Crystal; Space group; Case; Method; Remark; Result
orthorhombic KNp2Te6; #71; -; SevenNet-l3i5 (machine-learned potential); -; min. optical phonon freq. at Γ (imag. as negative) 29.49 cm-1
tetragonal ordered Ta0.5Nb0.5Zn2Tl; #123; (110) in-plane biaxial strain of +0.5%; r²SCAN; -; "mean density of states in a window of roughly ±0.4 eV centred on E_F 0.266 states/eV per atom; strain energy E_s 0.528 meV per atom; ⟨σ_∥⟩ (tension positive) 1.137 GPa"
Cs4Ca2Cl4IBr3; Amm2; +1% uniaxial strain along [010], other dimensions held; LDA; doubtful; hole effective mass (harmonic mean over directions) 1.681 mₑ
orthorhombic MoTa2Ti; #71; -; GGA-PBEsol; -; V/N 16.7 Å³/atom
Ni11Si5; Pm-3m; -; GGA-PBEsol; -; ΔE_f -0.46 eV per atom
MgZn2SSe2; Cmc21; -; LDA; -; calculated bandgap energy 2.02 eV
orthorhombic AgAlCuNi; #47; -; r²SCAN; -; "mean density of states in a window of roughly ±0.2 eV centred on E_F 0.410 states/eV per atom; average Fermi velocity 6.148 10⁵ m/s"
CuAlS2; P1; -; GGA-PBEsol; -; "median optical excitation energy 5.612 eV; configurational energy (I-42d ordering taken as zero) 53.00 meV per atom"
tetragonal MgPt8; #139; -; SCAN+rVV10; -; mean density of states in a window of roughly ±0.2 eV centred on E_F 0.861 states/eV per atom
tetragonal Ga2NdSb; #123; -; GGA-PBEsol; doubtful; average Fermi velocity 1.781 10⁵ m/s
YIn2Ga6; P6/mmm; -; optB88-vdW; -; mean density of states in a window of roughly ±0.2 eV centred on E_F 0.423 states/eV per atom
C7H6As2; P21; on the lattice of C7H6P2; HSE06+D3; -; calculated bandgap energy 2.55 eV
hexagonal Co2Ga3Ta3; #189; -; WC; -; mean density of states in a window of roughly ±0.2 eV centred on E_F 0.862 states/eV per atom
tetragonal Co2CuIn2; #139; -2.4% uniaxial deformation along [100]; vdW-DF2; -; magnetic moment 0.55 μ_B/atom
orthorhombic Li2MgS2Se2Si; #42; -; GGA-PBEsol; -; "mass per unit volume 2.778 g/cm³; average nearest-neighbour interatomic distance 2.292 Å"
Pt7Ag; Fm-3m; -; GGA-PBEsol; -; "polycrystalline shear modulus in the Voigt-Reuss-Hill approximation 81.40 GPa; Hill Young's modulus E_H 221.6 GPa; elastic stiffness constant C11 343.9 GPa; elastic stiffness constant C12 227.1 GPa; elastic stiffness constant C44 101.7 GPa; Poisson's ratio (Voigt–Reuss–Hill average) 0.361"
monoclinic CdHfO5Si; #15; -; HSE06; -; "mass per unit volume 6.389 g/cm³; average nearest-neighbour interatomic distance 1.791 Å; unit-cell parameter a 7.050 Å; length of lattice vector b 8.656 Å; c-axis length 7.534 Å; ∠(a, c) of the conventional cell 115.5 deg"
monoclinic ordered Zn0.5Cd0.5S2; #14; -; GGA-PBEsol; -; "polycrystalline shear wave velocity 2.638 km/s; θ_D from elastic constants 330.7 K"
rhombohedral CdGa4P4Se; #160; -; r²SCAN; -; V/N 21.6 Å³/atom
cubic CoH6NaPb; #216; -; r²SCAN; -; V/N 10.4 Å³/atom
orthorhombic B2Ir; #59; -; RPA@PBEsol; doubtful: it includes the strain energy of another functional's geometry; ΔE_f -0.06 eV per atom
tetragonal Ba2GeO6Ti; #123; -; GGA-PBEsol; -; electron band mass 0.39 mₑ
monoclinic LiLu2NbO6; #14; (010) in-plane biaxial strain of +0.8%; r²SCAN; doubtful; hole effective mass (harmonic mean over directions) 2.341 mₑ
tetragonal La2Ni3Sb4Zn; #115; -0.5% uniaxial deformation along [110]; BLYP; -; calculated bandgap energy 0.00 eV
hexagonal Co4FePd; #191; -; EAM (force field); -; V/N 12.0 Å³/atom
CsNaMgCdBi2; Pmm2; -; r2SCAN+SOC; -; mean density of states in a window of roughly ±0.2 eV centred on E_F 0.021 states/eV per atom
ZrSi5C6; P-4m2; -; PET-MAD-S 1.6 (machine-learned potential); -; V/N 11.2 Å³/atom
cubic CoCu4Nb; #216; (001) in-plane biaxial strain of +3%; BEEF-vdW; -; V/N 13.3 Å³/atom
triclinic Cl3Ga; #2; under 8 GPa pressure; HSE06+D3; -; "calculated E_g^dir 4.885 eV; median optical excitation energy 10.63 eV"
Pb3Te4; R-3m; -; rev-vdW-DF2; -; ΔE_f -0.22 eV per atom
Mn7CuO8; P4/mmm; -; GGA-PBEsol; not the ground state; bulk elastic modulus 107 GPa
orthorhombic Co6Fe5Mn; #65; -; PET-OMat-S (machine-learned potential); -; ΔE_f 0.05 eV per atom